Calculated properties

- dissociation of gaseous Si(OH) into Si and OH: B2GP-PLYP-D3(BJ)//ωB97X-D3(BJ) (remark: not checked against measurements) D_0 5.02 eV
- bilayer of H-WSTe (S-W-Te from the bottom) on WSe2 in AbA BcB stacking, stacking sequence read from the bottom up, capital letters denote anions, lattice-matched by strain: rev-vdW-DF2 (remark: not checked against measurements) theoretical electronic band gap 0.59 eV
- gas-phase dissociation LaMeCl2⁺ → LaMeCl⁺ + Cl: ωB97M-V//ωB97X-D3(BJ) (remark: not checked against measurements) dissociation energy at 0 K 2.75 eV
- the reaction acac* + N2H4* → Hacac* + NH2NH* on Cu(111), Hacac: acetylacetone (enol), acac: acetylacetonate: harmonic transition-state theory on RPBE//rev-vdW-DF2 (remark: a lower minimum lies just before the saddle) log10 of the forward rate constant in s⁻¹ at 200 °C, per site at unit coverages 8.2, log10 of the forward rate constant in s⁻¹ at 300 °C, per site at unit coverages 8.8, log10 of the forward rate constant in s⁻¹ at 400 °C, per site at unit coverages 9.3